Calculated properties

PET-OMat-S (machine-learned potential) run on CoNiGeSi (#6), shear strain of +2.25% between the [001] and [010] directions finished: energy relative to the unstrained cell = 1.713 meV/atom, shear stress = 1.923 GPa
non-SCC DFTB (tight binding) run on wurtzite SiC, under biaxial strain of +1.5% in the (0001) plane finished: energy relative to the unstrained cell = 7.297 meV/atom, mean in-plane stress, positive in tension = 6.905 GPa
Stillinger-Weber (force field) run on Cd₄ZnSeS₄ (#8), +2.4% [010] uniaxial strain finished: energy relative to the unstrained cell = 4.275 meV/atom, uniaxial stress, positive in tension = 2.350 GPa
Stillinger-Weber (force field) run on CdS (P63mc), +3.6% shear strain between [11-20] and [1-100] finished: energy relative to the unstrained cell = 4.226 meV/atom, shear stress = 1.503 GPa
PBE+D3 run on InTe (indium telluride) (#194), under biaxial strain of -2.4% in the (0001) plane finished: energy relative to the unstrained cell = 8.226 meV/atom, mean in-plane stress, positive in tension = -1.581 GPa
rigid-ion Morse (force field) run on Al₂O₃ (aluminum oxide) (#148), under biaxial strain of -4.5% in the (0001) plane finished: energy relative to the unstrained cell = 76.22 meV/atom, mean in-plane stress, positive in tension = -33.73 GPa
BLYP+D3(BJ) run on zinc-blende AlP (#216), +0.75% [001] uniaxial strain finished: energy relative to the unstrained cell = 0.321 meV/atom, uniaxial stress, positive in tension = 0.674 GPa
rigid-ion Morse (force field) run on Ba2ZrTiO6 (P4/mmm), +1.5% uniaxial strain along [110] finished: energy relative to the unstrained cell = 2.332 meV/atom, uniaxial stress, positive in tension = 3.580 GPa
GGA-PBEsol run on PbGeO₃ (#221), +1% [001] uniaxial strain finished: energy relative to the unstrained cell = 0.644 meV/atom, uniaxial stress, positive in tension = 1.896 GPa
PET-OMAD-S (machine-learned potential) run on Pt2SSe3, sheet, +1% biaxial strain in its plane finished: energy relative to the unstrained cell = 1.852 meV/atom, mean in-plane stress, positive in tension = 0.753 N/m
PET-OMat-S (machine-learned potential) run on TaNb₃As₂P₂ (#8), under biaxial strain of -2% in the (001) plane finished: energy relative to the unstrained cell = 11.08 meV/atom, mean in-plane stress, positive in tension = -5.381 GPa
vdW-DF2 run on β-quartz SiO₂, +1% [0001] uniaxial strain finished: energy relative to the unstrained cell = 0.220 meV/atom, uniaxial stress, positive in tension = 0.851 GPa
PW91 run on BiSb (bismuth antimonide) (#160), +4.5% [0001] uniaxial strain finished: energy relative to the unstrained cell = 4.947 meV/atom, uniaxial stress, positive in tension = 0.935 GPa
PBE+D3(BJ)+SOC run on cubic SrF₂, under biaxial strain of +2% in the (110) plane finished: energy relative to the unstrained cell = 5.261 meV/atom, mean in-plane stress, positive in tension = 2.514 GPa
PET-OMat-S (machine-learned potential) run on ordered Ge₀.₉Si₀.₁ (#160), shear strain of +1.5% between the [1-100] and [0001] directions finished: energy relative to the unstrained cell = 0.737 meV/atom, shear stress = 0.616 GPa
GFN1-xTB (tight binding) run on ordered Ga₀.₂Al₀.₈As (#44), +0.5% [001] uniaxial strain finished: energy relative to the unstrained cell = 0.085 meV/atom, uniaxial stress, positive in tension = 0.247 GPa
PET-OMAD-S (machine-learned potential) run on BaSrTi₂O₆ (barium strontium titanium oxide) (#160), under biaxial strain of -1% in the (0001) plane finished: energy relative to the unstrained cell = 2.720 meV/atom, mean in-plane stress, positive in tension = -3.560 GPa
GFN1-xTB (tight binding) run on ordered NiSi₀.₇₅Ge₀.₂₅ (#6), +3% [100] uniaxial strain (remark: doubtful: it relaxed to a cell whose proportions differ from the given one's by over 8%) finished: energy relative to the unstrained cell = 2.773 meV/atom, uniaxial stress, positive in tension = 1.859 GPa
GGA-PBEsol run on ordered Ge₀.₅Si₀.₅O₂ (#109), under biaxial strain of -0.5% in the (001) plane finished: energy relative to the unstrained cell = 0.722 meV/atom, mean in-plane stress, positive in tension = -2.224 GPa
PET-OMat-S (machine-learned potential) run on GaN (gallium nitride), under biaxial strain of +3.6% in the (11-20) plane finished: energy relative to the unstrained cell = 33.78 meV/atom, mean in-plane stress, positive in tension = 12.10 GPa
MEAM (force field) run on FePd (R-3m), -2% biaxial strain in the (0001) plane finished: energy relative to the unstrained cell = 12.36 meV/atom, mean in-plane stress, positive in tension = -7.633 GPa
PET-MAD-S 1.6 (machine-learned potential) run on Ba2Ta2O7 (Imma), +0.75% biaxial strain in the (010) plane finished: energy relative to the unstrained cell = 1.223 meV/atom, mean in-plane stress, positive in tension = 1.735 GPa
PET-OMAD-S (machine-learned potential) run on Y3In3AlGaN8 (Cm), +1.2% uniaxial strain along [001] finished: energy relative to the unstrained cell = 0.821 meV/atom, uniaxial stress, positive in tension = 1.815 GPa
GFN1-xTB (tight binding) run on In2PAs (Pmm2), +3% biaxial strain in the (001) plane finished: energy relative to the unstrained cell = 8.715 meV/atom, mean in-plane stress, positive in tension = 1.708 GPa